Calculated properties

| compound | symmetry | method | result |
|---|---|---|---|
| KAuHg3 | Cmcm | DFT-r2SCAN | calculated density 9.85 g cm⁻³; formation energy with respect to competing phases 20 meV per atom; cohesive energy Ec 1.36 eV/atom; D(EF) 0.26 per eV per atom |
| AlB2-type ThAl₂ (101̄2) surface | - | DFT-r2SCAN | workfunction 3.55 eV |